r2SCAN gives Na substituting for Ca in CaSnO3 in Pnma (1 in 8) a net spin magnetic moment per cell of 0.999 Bohr magnetons and a maximum site-projected spin moment of 0.169 Bohr magnetons.
LDA predicts that a Hf-for-Y substitution in Y₂BiO₂ in I4/mmm (25% Hf substitution) (remark: doubtful: the average over energy may be far from the value at the Fermi level itself, and can even change the other way) has a density of states within about 0.4 eV of the Fermi energy of 0.224 states/eV per atom.